Formula; Method; Cell volume per atom [Å³/atom]
γ-MoC; PET-OMAD-S (machine-learned potential); 10.2